First-principles data

A neutral Cu vacancy in CuCd3InS5 in C2 (Cu-rich) was studied in DFT (r2SCAN), where its ΔE_f equals 0.92 eV.
Within r2SCAN+rVV10, a neutral Al vacancy in AlTe in P-3m1 (Al-rich) is found to have a ΔE_f of 1.04 eV.
Within r2SCAN+rVV10, a neutral Bi vacancy in La4ThAu2Bi in I4/mcm (Bi-rich) is found to have a ΔE_f of 3.76 eV.
A neutral Se vacancy in Ba2PtSe in P63/mmc (Se-rich) was studied in r2SCAN+rVV10, where its ΔE_f equals 4.21 eV.
A neutral gallium vacancy in La3Ga3Mo2O12 in P1, no. 1 (Ga-rich) was studied in DFT (r2SCAN), where its ΔE_f equals -0.48 eV.
Within DFT (r2SCAN), a neutral silver vacancy in Ag3Sn5P6 in I-43m, no. 217 (Ag-rich) is found to have a ΔE_f of 1.05 eV.
A neutral Mn vacancy in Th3MnSi5 in P-62m (Mn-rich) was studied in DFT (r2SCAN), where its ΔE_f equals 0.41 eV.
A neutral scandium vacancy in ScVO3 in R-3, no. 148 (Sc-rich) was studied in DFT (r2SCAN), where its ΔE_f equals 5.76 eV.
A neutral Se vacancy in K3NaSn2Se in Fd-3m (Se-rich) was studied in r2SCAN+rVV10, where its ΔE_f equals 3.80 eV.
Within DFT (r2SCAN), a neutral gallium vacancy in SmGaN in P4/nmm, no. 129 (Ga-rich) is found to have a ΔE_f of 0.58 eV.
Within DFT (r2SCAN), a neutral aluminum vacancy in W3AlB3 in Cmcm, no. 63 (Al-rich) is found to have a ΔE_f of 0.60 eV.
Within r2SCAN+rVV10, a neutral S vacancy in K3Sr16Sm5SbAsS22 in P1 (S-rich) is found to have a ΔE_f of 5.14 eV.
A neutral Cd vacancy in NaCdAlP2 in P2/m (Cd-rich) was studied in DFT (r2SCAN), where its ΔE_f equals 2.01 eV.
Within r2SCAN+rVV10, a neutral silver vacancy in KAgSe in P4/nmm, no. 129 (Ag-rich) is found to have a ΔE_f of 0.68 eV.
A neutral oxygen vacancy in CoGeTeO6 in Cm, no. 8 (O-rich) was studied in r2SCAN+U, where its ΔE_f equals 1.36 eV.
Within DFT (r2SCAN), a neutral Ni vacancy in LaNi2Sb2 in P4/nmm (Ni-rich) is found to have a ΔE_f of 0.21 eV.
A neutral platinum vacancy in Mg12Pt8Zn5 in R3m, no. 160 (Pt-rich) was studied in DFT (r2SCAN), where its ΔE_f equals 0.15 eV.
A neutral selenium vacancy in BaPdSe2 in Cmcm, no. 63 (Se-rich) was studied in DFT (r2SCAN), where its ΔE_f equals 2.08 eV.
A neutral arsenic vacancy in Sb3AsS6 in Pmc2_1, no. 26 (As-rich) was studied in r2SCAN+rVV10, where its ΔE_f equals 1.60 eV.
A neutral Se vacancy in needle-like SrHfSe3 in Pnma (Se-rich) was studied in DFT (r2SCAN), where its ΔE_f equals 3.60 eV.
A neutral oxygen vacancy in Y2MgPdO6 in P2_1/c, no. 14 (O-rich) was studied in DFT (r2SCAN), where its ΔE_f equals 3.09 eV.
A neutral manganese vacancy in Mn4Pt12B in Im-3m, no. 229 (Mn-rich) was studied in DFT (r2SCAN), where its ΔE_f equals 2.79 eV.
Within DFT (r2SCAN), a neutral tin vacancy in KSn2I4Br in Cmcm, no. 63 (Sn-rich) is found to have a ΔE_f of 1.58 eV.
A neutral Mn vacancy in WMn2Pt5 in Cmmm (Mn-rich) was studied in DFT (r2SCAN), where its ΔE_f equals 2.51 eV.